Computed values

crystal, space group, case, theory, strain energy per atom [meV atom⁻¹], "uniaxial stress (+ tensile, − compressive) [GPa]"
Na₂Li₂CaP₂, R-3m, under uniaxial strain of -0.8% in the [1-100] direction, PET-OMAD-S+D3(BJ) (machine-learned potential), 0.325, -0.733
FeSi-type ruthenium monosilicide, P2₁3, "under uniaxial strain of +1% in the [110] direction, other dimensions fixed", r²SCAN, 1.566, 3.812
MgO, Fm-3m, +0.5% uniaxial strain along [111], GGA-PBEsol, 0.229, 1.656
Al₃AsSb₂, I-4m2, under uniaxial strain of -3% in the [001] direction, PET-OMat-S+D3(BJ) (machine-learned potential), 4.337, -1.604